Within r2SCAN meta-GGA, a (10-10)-oriented 2H-CuAlO2 surface is found to have a γ_surf of 1.1 J/m².